First-principles data

HISS gives vacant O site near the boundary between non-crystalline Al2O3 and non-crystalline InGa3Zn2O8 (2.6 Å from interface 1 in a-InGa3Zn2O8, coordinated by 1 Ga and 2 Zn) (remark: one site in one model; a metastable level in HSE06; the same calculation in HSE06 missed its lab check) a Fermi level above the amorphous InGa3Zn2O8 VBM at which charge states +1 and 0 have equal formation energy of 2.62 eV.
HSE06 predicts that interstitial H near the interface of amorphous HfO2 on amorphous InGa3Zn2O8 (0.6 Å into the amorphous InGa3Zn2O8 from interface 2, bonded to 1 O at charge +1, bonded to 1 Ga + 1 Hf at charge -1) (remark: one site in one model; a metastable level; this method missed its lab check) has a Fermi level above the amorphous InGa3Zn2O8 VBM at which charge states 0 and -1 have equal formation energy of 1.09 eV, an EC − Et (0/-1, a-InGa3Zn2O8) of 1.77 eV, a Fermi level above the amorphous HfO2 VBM at which charge states 0 and -1 have equal formation energy of 1.01 eV and an EC − Et (0/-1, a-HfO2) of 4.55 eV.